Calculated properties

PBE0-D3(BJ)//ωB97X-D3(BJ) run on gaseous PtOBr, name: bromooxoplatinum (remark: not checked against measurements; a ground state's spin is unsure) finished: IP_vert = 10.11 eV, adiabatic ionisation potential (AIP) = 10.10 eV, electron affinity (vertical) = 2.89 eV, AEA = 3.47 eV
r2SCAN meta-GGA run on 4H-CSi, antimony at the carbon position, 2b site, CN = 4 (Si), d_avg = 1.88 Å finished: nearest-neighbor Sb-Si distance (charge state +1) = 2.30 Å, displacement of Sb from the lattice site in charge state +1 = 0.01 Å, nearest-neighbor Sb-Si distance (charge state 0) = 2.32 Å, displacement of Sb from the lattice site in charge state 0 = 0.04 Å
r2SCAN+rVV10 run on clean (110) surface of molybdenum, reaction Ru(EtCp)2 → C14H17Ru* + H* (by C-H scission; Ru(EtCp)2 = bis(ethylcyclopentadienyl)ruthenium) at a full inhibitor layer of bis(dimethylamino)dimethylsilane (bound by SiMe2(NMe2)2 → SiC6H17N2* + ½ H2; 2.0 per nm²), A = 1.54 nm² per cell (remark: not checked against measurements; an unconfirmed saddle; the inhibitors move aside, over an unknown barrier) finished: transition-state energy relative to the separated reactants = 0.33 eV, reaction barrier from the adsorbed state = 1.12 eV, shift of the transition-state energy by the inhibitor, inhibited less uninhibited surface, each at its best site = 3.43 eV
LAK ΔSCF on r2SCAN geometries run on a-InGaZnO4 at a low density of 4.75 g/cm³, In atom (with a share of the trapped electrons; neighbours O at 2.28 and 2.30 Å; nearest metal Zn at 3.39 Å; 3.65 Å from the defect) at an O vacancy holding one H (charge -1; as H on metal; the missing O was bonded to 2 In and 1 Ga; nearest metals Ga at 1.6 Å, In at 2.3 Å, Ga at 3.3 Å, In at 3.6 Å and In at 3.7 Å) (remark: not checked against measurements; a learned potential made the glass; metals trap two of the electrons, and in HSE06 such forms are almost never as stable as charge +1; without the cell's charged background, about 0.2 eV higher per unit of positive charge) finished: ΔBE(In 3d) relative to the In mean in the defect-free film = -0.06 eV
r2SCAN meta-GGA run on the Σ7 (0001) twist grain boundary in hcp Ru finished: shortest Ru–Ru interatomic distance = 2.48 Å
r2SCAN+rVV10 run on β-ZrF4(-111) slab, ligand transfer F* + Hacac → acac* + HF, which hands acac to a top Zr atom (originally bonded to 6 F), surface area of 1.80 nm² per cell finished: interatomic O-Zr distance in the activated complex (bond made by the reaction) = 2.13 Å, interatomic H-F distance in the activated complex (bond made by the reaction) = 1.12 Å, H-O separation at the saddle point (bond broken in the reaction) = 1.24 Å, F-Zr separation at the saddle point (bond broken in the reaction) = 2.16 Å, lower-bound estimate of the imaginary harmonic frequency at the transition state = 396 1/cm
r2SCAN on HSE06 geometries run on Si, iron interstitial paired with the hydrogen interstitial, charge +2, spin 3/2, about Cs symmetry, nucleus: Si with 4 Si at 2.35 to 2.41 Å and 1 Fe at 2.77 Å, 2.77 Å from the atom with the most spin, mean of 2 alike finished: net spin within the atom's Voronoi cell = -0.009 electrons
r2SCAN+rVV10 run on amorphous HfO2 with 6.7 OH/nm², reaction Hf(NEtMe)4 → HfC12H32N4(H)* (in which the surface's O-H bond parts, with what it took from the surface in brackets; Hf(NEtMe)4 = tetrakis(ethylmethylamido)hafnium) at a full inhibitor layer of acetic acid (bound by AcOH + OH* → C2H3O2* + H2O; 6.7 per nm²), less one molecule per cell,, A = 1.19 nm² per cell (remark: not checked against measurements; one patch of a glass that a learned potential made) finished: transition-state energy relative to the separated reactants = -0.12 eV, shift of the transition-state energy by the inhibitor, inhibited less uninhibited surface, each at its best site = 1.50 eV, final-state energy with products adsorbed, relative to reactants at infinite separation = -1.64 eV
r2SCAN+rVV10 run on wurtzite Al0.67Sc0.33N with Be on 6.25% of the cation sites and compensating vacancies on 2.08% of the N sites, zero stress, one Al29Sc16Be3N47 SQS supercell, coherent switching path through the planar layered-hexagonal structure finished: mean anion–cation relative displacement = 1.017 Å, path-averaged dynamical charge of the anion = -3.03 e
HSE06 hybrid DFT run on ZrO2 in Pca21, Ir on Zr's site finished: nearest-neighbor Ir-O distance (charge state +3) = 1.81 Å, displacement of Ir from the lattice site in charge state +3 = 0.11 Å, nearest-neighbor Ir-O distance (charge state +2) = 1.84 Å, displacement of Ir from the lattice site in charge state +2 = 0.34 Å, nearest-neighbor Ir-O distance (charge state +1) = 1.84 Å, displacement of Ir from the lattice site in charge state +1 = 0.33 Å
rev-vdW-DF2 run on α-Al2O3(0001) (hydroxylated, bridging OH: 15.3 nm⁻²), band of the bend of OH bonded to two Al (the 2nd highest in wavenumber of 3 such; one mode per cell) at the reacting site before the step O-H* + HfCl4 → O-HfCl3* + HCl, in-plane cell area of 1.4 nm² (remark: such values missed their lab check in r2SCAN+rVV10; less sure, as it couples to atoms that were held) finished: ν̃_harm = 794 1/cm
ωB97M-V/SMD//B3LYP-D4 run on wet-etch step in which H3PO4 in water breaks the Ga-O bond of the Ga2O3 cluster model Ga(OH)F(H2O)-OGa(OH)2(H2O), 1 M etchant, 3 more waters treated explicitly, bond from the metal to the incoming group forms first (remark: this method missed its lab check; includes the metal's uptake of water; the metal may hold too few waters; forms with a further bridge, which can be much lower, were left out) finished: electronic energy of the pre-reaction complex with respect to the separated reactants = -84.0 kJ/mol, electronic energy of the first saddle point (Ga–O bond making with H transfer) relative to the separated-reactant asymptote = -74.7 kJ/mol, relative electronic energy of the intermediate with the bond uncleaved and a new ligand other than water at the metal center (separated reactants = 0) = -136.5 kJ/mol, electronic energy of the gallium–oxygen bond cleavage transition state (TS2) referenced to the infinitely separated reactants = -80.6 kJ/mol, E_elec(PC) rel. to isolated reactants = -95.5 kJ/mol